DFT results

When La3Ir2O (C2/c) is calculated with r²SCAN, the plasma frequency is 1.92 eV, the rms Fermi velocity is 2.77 ×10⁵ m/s, the resistivity times mean free path is 40.6 ×10⁻¹⁶ Ω m², the lowest plasma frequency is 1.70 eV, the highest plasma frequency is 2.08 eV and the resistivity times mean free path along best axis is 35.4 ×10⁻¹⁶ Ω m². We ran r²SCAN on LaSc3(BO3)4 (C2/c) and found that its elastic constant (C11) is 170 GPa, its elastic constant (C12) is 159 GPa, its elastic constant (C13) is 113 GPa, its elastic constant (C22) is 312 GPa, its elastic constant (C23) is 105 GPa and its elastic constant (C33) is 227 GPa. When tetragonal Ti₄GaGe₇ (No. 119) is calculated with r²SCAN, the shear modulus is 86.7 GPa, the Young's modulus is 209 GPa, the Poisson ratio is 0.21, the density is 6.68 g/cm³, the hydrostatic bulk modulus is 117 GPa and the universal anisotropy index is 0.14. When trigonal Ca₂LaS₃ (No. 164) is calculated with r²SCAN (remark: metallic, and in good metals electrons carry most of the heat), the bulk over shear modulus is 1.58, the longitudinal sound speed is 5.84 km/s, the transverse sound speed is 3.42 km/s, the mean sound speed is 3.80 km/s, the Debye temperature is 392 K and the minimum lattice thermal conductivity is 0.85 W/(m K).